First-principles data

RhH(CO)4* dissociation to Rh(CO)4* + H* at the (111) surface of rhodium
functional: RPBE//rev-vdW-DF2
remark: it probably has a faster way to split
Ea,app (from the gas-phase reactant): -1.95 eV

reaction N2H4* → 2 NH2* on Ru(10-15) precovered with 1.8 PhEt per nm², 1.69 nm² cell, PhEt: ethylbenzene
functional: RPBE//rev-vdW-DF2
remark: any barrier to entering the layer is left out
Ea,app (from the gas-phase reactant): -0.08 eV

CH3CH2I* dissociation to C2H5* + I* on CO/Ir(111) with 7.8 CO species/nm², in-plane cell area 1.03 nm²
functional: rev-vdW-DF2
remark: this method missed its lab check on clean surfaces' barriers; the barrier may be too high, as the path starts above the reactants' lowest state; the layer rearranges into a higher form than its reference, and a lower one may exist; any barrier to entering the layer is left out; further bonds break past the saddle
Ea,app (from the gas-phase reactant): 0.00 eV

MoO2Br2* → MoOBr2* + O* on Mo(321) precovered with 10.8 O/nm², in-plane cell area 1.11 nm²
functional: rev-vdW-DF2
remark: this method missed its lab check on clean surfaces' barriers; the barrier may be too high, as the path starts above the reactants' lowest state; the saddle has no imaginary mode on a rigid slab; the surface itself rearranges; the layer rearranges into a higher form than its reference, and a lower one may exist
Ea,app (from the gas-phase reactant): -2.27 eV
ETS(covered) − ETS(clean), both relative to the gas phase: 3.98 eV